Computed values

DD-r2SCANH gives Ag2PtF6 (space group R-3) a theoretical largest Eg near the Fermi energy of 5.362 eV and a theoretical highest occupied to lowest unoccupied eigenvalue gap of 5.362 eV.

DSH predicts that Hg2Cd3MgTe6 (space group P3m1, no. 156) has a theoretical largest Eg near the Fermi energy of 1.124 eV and a theoretical highest occupied to lowest unoccupied eigenvalue gap of 1.124 eV.

HSEsol gives Ga incorporated on the Fe sublattice (site 3 of 3) in Fe2TiBa3O9 (space group P-3m1, no. 164) (sublattice concentration 1/4) (remark: doubtful) a theoretical largest Eg near the Fermi energy of 1.360 eV.

HSE gives a neutral missing N atom (site 2 of 5) in Al5InN5P (space group Cm, no. 8) (36 atoms per supercell) a theoretical largest Eg near the Fermi energy of 0.406 eV and a theoretical highest occupied to lowest unoccupied eigenvalue gap of 0.000 eV.